At the HSE06+D3 level, Ge2P2Se6 (R-3) shows a net magnetic moment of 0.00 μB per atom.

At the r²SCAN level, La3GdNi4 (P3m1) shows a formation energy of -0.24 eV per atom.